Calculated properties

- cubic CoSi₂ (cobalt disilicide) in Fm3̄m, #225, silver hopping between interstitial positions: PBEsol on r2SCAN geometries (remark: not checked against measurements) E_int − E_min, with E_int for the true interstitial and E_min for the lowest-energy form, on a host site 0.57 eV
- ZrN in Fm-3m, Si migration by the interstitial mechanism: PBEsol on r2SCAN geometries (remark: not checked against measurements) E_int − E_min, with E_int for the true interstitial and E_min for the lowest-energy form, on a host site 1.31 eV